Task: estimate the r2SCAN on HSE06 geometries result for a complex of a hafnium substitutional on lanthanum and an oxygen vacancy (Hf_La–V_O) in A-type lanthanum sesquioxide (charge -3, spin 1, on the O site with 4 La at a mean 2.39 Å, about Cs symmetry, nucleus: La with 6 O at 2.40 to 3.03 Å, 3.69 Å from the atom with the most spin, mean of 2 alike) (remark: hardly checked against measurements for such a metal; the ground state is unsure; the orbital term is left out, and may be large; the isotropic part lacks core polarization).
Answer: ¹³⁹La isotropic hyperfine coupling constant 122 MHz and axial component T of the ¹³⁹La A-tensor (A∥ = a_iso + 2T) 9.27 MHz

Q: What does r²SCAN give for Ir-doped Σ19 (116)[11̄0] symmetric tilt grain boundary in bcc Mo (Γ = 1/0.61 atoms/nm²) (remark: not checked against measurements)?
A: The E(solute at its as-cleaved free-surface site) − E(solute on a substitutional site in bulk Mo) is -1.23 eV.

Q: What does r2SCAN with HSE06 band edges give for interstitial cobalt (Coᵢ) in orthorhombic perovskite lead(II) zirconate in Pbam (remark: a lower state may be missing; less sure for a partly filled d or f shell; an unsure finite-size correction; a charge may not be stable; the host's gap is unsure)?
A: The (5+/4+) defect level above the top of the valence band is 0.47 eV and the (5+/4+) defect level below the bottom of the conduction band is 3.38 eV.

Task: estimate the r2SCAN with semicore states result for a Ga atom (bonded to 4 O at 1.81 to 1.92 Å) (the 5th highest in coupling of 6 such) in non-crystalline Ga-Zn oxide of metal composition Ga:Zn = 1:1 (melt-quench model no. 3, without defects) (remark: such values missed their lab check; a learned potential made the glass).
Answer: gallium-71 quadrupolar coupling C_Q -18.1 MHz

Q: What does r2SCAN+rVV10//rev-vdW-DF2 give for the reaction Ru(acac)2(CO)2(g) + 3/2 HCHO(g) → Ru(s) + 3 C2H2(g) + 15/2 CO(g) + 11/2 H2(g) (acac: acetylacetonate) (remark: this method missed its lab check, putting depositions too far uphill)?
A: The ΔE_el for the reaction is 17.64 eV, the ΔG_rxn (200 °C, each gas at 1 bar) is 6.48 eV, the ΔG_rxn (300 °C, each gas at 1 bar) is 4.53 eV and the ΔG_rxn (400 °C, each gas at 1 bar) is 2.57 eV.

Q: What does HSE give for H interstitial in amorphous In-Hf-O (In:Hf = 5:1) (mean value over the sites) (remark: a learned potential made the glass; not checked against measurements; leaves out levels buried in the valence band, so may be too shallow; some of its traps are shallow in r2SCAN, and may ionise in a larger cell)?
A: The E_KS − E_CBM of the filled defect level, charge -1, hydroxyl plus two trapped electrons is -0.91 eV.

Task: estimate the LC-ωPBE-D3(BJ)/SMD//B3LYP-D4 with no outer waters result for the aqueous conversion of [Zr(C6H5O7)(OH)2(H2O)2]⁻ (capped octahedral, singlet, ligand bound by 1 alcohol O and 2 carboxyl O, protonated at carboxyl O) to [Zr(C6H5O7)(OH)2(H2O)]⁻ (octahedral, singlet, ligand bound by 1 alcohol OH and 2 carboxyl O, protonated at coordinated alcohol O) (balanced by liquid water; ligand, in any protonation state: citrate) (remark: not checked against measurements).
Answer: Gibbs energy change under standard-state conditions at 25 °C -9.1 kJ/mol

Q: What does r2SCAN+rVV10 give for ZnEt2 adsorbed on β-Si3N4(0001) with 6.0 Si-H and 6.0 NH per nm² (not dissociated, surface concentration 0.67E14 cm-2) (remark: not checked against measurements)?
A: The E_ad (negative values indicate attraction to the surface) is -0.64 eV.

Q: What does r²SCAN give for interstitial B in BN in F-43m (charge -1, Cs but nearly C2v symmetry, atom: the defect's B, with 1 N and 2 B as neighbours)?
A: The highest local vibrational mode (LVM) frequency with only this atom allowed to move is 1323 cm-1, the middle principal Einstein frequency of the atom with the rest of the lattice held fixed is 1164 cm-1 and the lowest vibrational wavenumber from the single-atom partial Hessian (all other atoms frozen) is 617 cm-1.

Q: What does r²SCAN give for an extra Rh atom in amorphous Y2Si2O7 (charge +1, mean over cells) (remark: not checked against measurements; a learned potential made the glass)?
A: The activation barrier for moving 10 Å from the ground-state site is 2.82 eV.

Q: What does TASK give for interstitial C near the SiO₂ interfaces with the +c and −c polar faces of 4H-SiC (interface model 3) (SiO₂/4H-SiC interface 1 (Si face, (0001)), 1.9 Å into the 4H-SiC, bonded to 1 C and 2 Si for q = +2, to 4 Si for q = -2) (remark: one site in one model; shallow levels aren't counted; the defect moves or rebonds away from this site; its depth differs with its charge)?
A: The stable charge state in the p-type limit (E_F at the top of the 4H-SiC valence band) is 2 e and the q(E_F = E_C), 4H-SiC is -2 e.

Task: estimate the r2SCAN+rVV10//rev-vdW-DF2 result for the reaction Mo((CH3)3CN)2(N(CH3)2)2* → Mo((CH3)3CN)(N(CH3)2)2* + (CH3)3CN* on Si-terminated tetragonal MoSi2(112) precovered with 2.4 N(CH3)2 per nm² (1.65 nm² cell) (remark: the same calculation in rev-vdW-DF2 missed its lab check on clean surfaces' barriers; the surface itself rearranges; the layer rearranges into a higher form than its reference, and a lower one may exist).
Answer: E_TS − E_IS, with the adsorbed reactant as initial state 2.21 eV and apparent activation energy relative to the gas-phase reactant -0.46 eV

Task: estimate the rev-vdW-DF2//r2SCAN+rVV10 result for the reaction SiCl2(g) + CH3* → CH2(SiHCl2)* (insertion in a surface bond) at a surface Si atom on otherwise H-covered 3C-SiC(001)-2×1 (a neighbouring Si bears H, 1.52 nm² cell) (remark: not checked against measurements).
Answer: E_ads of the unreacted molecule (negative = bound) -0.38 eV and energy of reaction, from isolated reactants to product -1.57 eV

Q: What does LDA give for an α-In₂Se₃-type Al₂Te₃ monolayer (in a form that is polar, but stacked as AbBaC, on the polar form's lattice) (remark: not checked against measurements; the gap closes away from the polar form, so it's sensitive to the k-mesh)?
A: The ΔE relative to the polar phase is 7.26 meV per 5-atom cell.

Q: What does RPBE ΔSCF on r2SCAN+rVV10 geometries give for an O atom (in C2H5O; bonded to C, and to 3 Ti of the surface) of reacted EtOH (split into C2H5O (on Ti) and H (on Ti)) on bare Ti(0001) (coverage 0.84 per nm²) (remark: not checked against measurements; other products may be lower)?
A: The core-level O 1s binding-energy shift (relative to O bonded to H and C in gaseous EtOH, after adding the adsorbate-free surface's work function) is -2.13 eV.

Q: What does harmonic transition-state theory on rev-vdW-DF2 give for *CHCHCCHCO → *CHCHCCHC + *O over Ir(100) (remark: this method missed its lab check on barriers)?
A: The log10(k_1/s⁻¹), forward step, T = 200 °C is 1.0, the log10(k_1/s⁻¹), forward step, T = 300 °C is 2.9, the log10(k_1/s⁻¹), forward step, T = 400 °C is 4.3 and the log10(k_rev/s⁻¹) at 300 °C, per site at unit coverages is 5.0.

Task: estimate the scalar-relativistic CCSD(T) result for the isolated neutral Ru–Sb diatomic system (head-on impact, CM-frame energies, lowest electronic state obtained) (remark: not checked against measurements; a point of its curve is missing).
Answer: apsis of the collision at 1 eV 1.931 Å, apsis of the collision at 3 eV 1.847 Å and apsis of the collision at 10 eV 1.693 Å

Q: What does r2SCAN+rVV10 give for the band of the bend of GeH bonded to three Si (2 modes per cell) at the reacting site before the step Cl* + H* → HCl(g) (at an adatom and the nearest rest atom (Si-Cl and Ge-H)) on otherwise clean Si(111)-2×2 with adatoms (1.5 nm² cell) (remark: not checked against measurements)?
A: The IR intensity per cell with the field normal to the surface is 0.0 km/mol.

Task: estimate the r2SCAN-D4/SMD//B3LYP-D4 result for Sn-O scission by HCl(aq) in Sn(OH)₃-OSn(OH)₂CH₃ (Sn-oxo resist cluster model) (3 additional explicit water molecules, 1 M preassociated etchant, incoming ligand binds to the metal first) (remark: this method missed its lab check; the metal has fewer neighbors than in many solids, so may react far more easily than its film; the metal may hold too few waters; ωB97M-V's barriers on metals are below measured ones; forms with a further bridge, which can be much lower, were left out).
Answer: per-bond log10 TST rate (rate in s⁻¹) for 1 M preassociated etchant at T = 25 °C 6.9

Q: What does HSE06-D3(BJ)//r2SCAN+rVV10 give for the reaction Sn* + 4 F* + 2 PMe3(g) → Sn vacancy + SnF4(PMe3)2(g) at a top Sn atom (originally bonded to 5 O and 1 F) on rutile-structured SnO₂(110) after surface fluorination to 9.3 F/nm² (cell area 1.29 nm²) (remark: not checked against measurements; sensitive to the slab's thickness)?
A: The overall energy of reaction per atom etched is 3.14 eV.

Task: estimate the HSE result for a complex of a fluorine substitutional on oxygen and a lanthanum substitutional on hafnium (F_O–La_Hf) in hafnium(IV) oxide (HfO₂) in Pca2₁ (charge -1, spin 1/2, on the O site with 3 Hf at a mean 2.10 Å, about C1 symmetry, nucleus: O with 4 Hf at 2.12 to 2.22 Å, 2.12 Å from the atom with the most spin) (remark: this charge is never the stable one; the electron may be partly the host's own).
Answer: isotropic hyperfine interaction with the oxygen-17 nucleus -10.7 MHz, anisotropic part b of the ¹⁷O hyperfine interaction (A∥ = a_iso + 2b) -7.41 MHz, ¹⁷O quadrupolar coupling constant C_Q 0.86 MHz, quadrupole asymmetry parameter 0.87, spin density integrated over the atom's Voronoi cell 0.096 electrons and N_s↑ − N_s↓ in the atom's PAW sphere 0.001 electrons

Task: estimate the HSE06 on r2SCAN geometries result for an O atom (bonded to 2 In and 1 Ga; 2.74 Å from the defect) at an O vacancy holding one H (charge -1; as H on metal; the missing O was bonded to 1 In, 1 Ga and 2 Zn; nearest metals Ga at 1.8 Å, Zn at 1.8 Å, In at 2.4 Å, Zn at 2.4 Å and Ga at 2.6 Å) in a-InGaZnO (In:Ga:Zn = 3:2:1) (remark: such values missed their lab check; a learned potential made the glass; it may ionize in a larger cell; metals trap two of the electrons, and in HSE06 such forms are almost never as stable as charge +1).
Answer: ¹⁷O quadrupolar coupling constant C_Q 4.57 MHz

Task: estimate the LAK on r2SCAN geometries result for an O atom (bonded to 3 In; 2.71 Å from the defect) at an O vacancy (charge 0; the missing O was bonded to 4 In; nearest metals In at 1.7 Å, In at 2.2 Å, In at 2.4 Å, In at 2.8 Å and In at 3.3 Å) in non-crystalline In-Ga oxide of metal composition In:Ga = 3:1 (remark: such values missed their lab check; a learned potential made the glass; it may ionize in a larger cell).
Answer: ¹⁷O quadrupolar coupling constant C_Q 4.43 MHz

Task: estimate the r2SCAN + SOC + Boltzmann transport with a constant mean free path result for La₃Rh₄Ge₄ in Immm (structure optimized with r2SCAN, axes chosen so that c > b > a) (remark: the same calculation in r2SCAN missed its lab check; so anisotropic that a polycrystal's value can lie far from the mean).
Answer: ordinary Hall coefficient for B ∥ a and ω_cτ ≪ 1 at 295 K (R_H < 0 for electrons) 9.16 ×10⁻¹⁰ m³/C, weak-field ordinary Hall coefficient at 295 K with the magnetic field along the b axis 0.426 ×10⁻¹⁰ m³/C, initial slope dρ_H/dB of the ordinary Hall resistivity at 295 K for B ∥ c (negative if electron-like) -3.48 ×10⁻¹⁰ m³/C and orientationally averaged weak-field ordinary Hall coefficient at 295 K 2.04 ×10⁻¹⁰ m³/C

Q: What does PBE0-D3(BJ)/SMD//B3LYP-D4 give for the cleavage of the Si–H bond in SiH(SiH₃)₂-H (Si cluster model) by aqueous HF₂⁻ (with 1 more explicit water and 1 M etchant, adduct-forming associative path) (remark: this method missed its lab check; rough, as its top isn't a saddle; with so few waters the barrier may be far off)?
A: The per-bond log10 TST rate (rate in s⁻¹) for 1 M etchant at T = 25 °C is -1.8.

Task: estimate the PBEsol ΔSCF on HSE06 geometries result for a Si atom (bonded to 1 N at 1.80 Å and 3 Si at 2.29 to 2.45 Å; 1.0 Å from the defect's centre; 1.3 Å into the amorphous Si4O5N2 from the interface) at an N vacancy (charge -1; 1.6 Å into the amorphous Si4O5N2 from the interface) in a stack of Si₄O₅N₂/Si(001) (remark: atoms' shifts narrowly missed their lab check; one small model of the interface; the frozen core made Si's shifts 12% too large in test molecules; includes this model's interface dipole; not converged with the cell's size).
Answer: Si 2p BE shift (zero at the mean line inside defect-free Si) 0.35 eV and ΔE_init(Si 2p) relative to the mean binding energy inside the defect-free Si -0.11 eV

Q: What does harmonic transition-state theory on rev-vdW-DF2 give for the reaction Ti(N(CH3)2)3(Cp)* + H* → Ti(N(CH3)2)2(Cp)* + HN(CH3)2* on Si-terminated C54-TiSi2(111) precovered with 13.2 H per nm² (A = 1.82 nm²) (remark: this method missed its lab check on clean surfaces' barriers; the surface itself rearranges; the layer rearranges into a lower form than its reference; the layer has a lower arrangement that the search missed; the barrier may be too high, as the path starts above the reactants' lowest state; the layer rearranges into a higher form than its reference, and a lower one may exist; the search may have missed a lower arrangement of the layer; may include a further rebuilding of the surface; the barrier may be too low, as DFT didn't follow the whole path; a lower path may have been missed; DFT didn't follow the whole path; may be too fast, as any rise to the separated fragments isn't counted)?
A: The log10 of the forward rate coefficient in s⁻¹ per surface site at 200 °C, for unit coverages of the reactants is -21.9, the log10 of the forward rate coefficient in s⁻¹ per surface site at 300 °C, for unit coverages of the reactants is -16.2 and the log10 of the forward rate coefficient in s⁻¹ per surface site at 400 °C, for unit coverages of the reactants is -12.2.

Task: estimate the r2SCAN ΔSCF result for an O atom (neighbours Zn at 1.99 Å (which has 4 O), Zn at 2.02 Å (3 O), In at 2.08 Å (4 O), Zn at 2.20 Å (4 O); 2.52 Å from the defect) at an O vacancy holding one H (charge +1; as H on metal; the missing O was bonded to 1 In and 3 Zn; nearest metals Zn at 1.7 Å, In at 1.9 Å, Zn at 2.2 Å, Zn at 2.7 Å and In at 3.3 Å) in amorphous In-Zn oxide (In:Zn = 1:2) (remark: not checked against measurements; a learned potential made the glass; without the cell's charged background, about 0.2 eV higher per unit of positive charge).
Answer: oxygen 1s core-level binding energy minus its mean value in the film without defects 0.34 eV

Q: What does LAK on r2SCAN geometries give for heavily S-doped 4H-SiC (P6_3mc) with 2.78% substitution on the Si sublattice (1.3×10²¹ cm⁻³) (neutral charge state, periodic dopant images, hexagonal site coordinated by 4 C, cell held at the pristine r2SCAN lattice, point symmetry m (Cs), SOC neglected) (remark: not checked against measurements; another form is close in energy, and other methods may prefer it; other states lie between the host-like edges)?
A: The computed shift in bandgap energy from the undoped to the doped crystal (host-like band edges) is 0.092 eV.

Task: estimate the LAK ΔSCF on r2SCAN geometries result for a C atom (bonded to 5 Ti at 2.02 to 2.09 Å and 1 Al at 2.07 Å; bonded to the added Al; 2.1 Å into the electrode from the electrode's outer plane) at Al on Ti's site (in the electrode's outer plane) in a stack of metal-insulator-metal stack (monoclinic HfO₂(001), Ti₃AlC(001) electrodes) (remark: atoms' shifts narrowly missed their lab check; one small model of the interface; the stack's own moments are left out).
Answer: C 1s CEBE (zero at E_F, scale calibrated to one measured line) 282.04 eV and C 1s core-level shift relative to the mean binding energy inside the defect-free electrode 0.04 eV

Task: estimate the HISS result for an O vacancy in amorphous In2O3 (in cells of 150 atoms) (mean value over the sites) (remark: a learned potential made the glass; not checked against measurements; leaves out sites that trap nothing, so probably too deep for the whole film; some of its traps are shallow in r2SCAN, and may ionise in a larger cell).
Answer: (2+/0) defect level below the bottom of the conduction band -0.68 eV and (+2/0) charge transition level below the conduction band minimum, after any downhill hop in each charge state -0.82 eV

Task: estimate the LAK on r2SCAN geometries result for a Ga atom (bonded to 4 O; 2.39 Å from the defect) at interstitial H (charge +1; as a hydroxyl; nearest metals Ga at 2.4 Å, Ga at 2.6 Å, Ga at 2.9 Å, Ga at 2.9 Å and In at 3.1 Å) in amorphous In-Ga oxide (In:Ga = 1:5) (remark: such values missed their lab check; a learned potential made the glass; includes a lasting rearrangement of the glass).
Answer: gallium-71 quadrupolar coupling C_Q -15.9 MHz